| compound | symmetry | case | theory | remark | top optical phonon [cm-1] |
|---|---|---|---|---|---|
| SnPbBi₂O₆ | R-3, no. 148 | - | PBEsol | without LO-TO splitting | 584 |
| SnSc₃ | P6₃/mmc, no. 194 | on the lattice of Ti3Sn | HSE06 | without LO-TO splitting | 343 |
| TiSnGe₂Te₂ | P4mm, no. 99 | +1.2% uniaxial strain along [001] | PBEsol | without LO-TO splitting | 212 |
| Ga₂CuLiSe₂S₂ | C2, no. 5 | -1.2% biaxial strain in the (010) plane | HSE06 | without LO-TO splitting | 399 |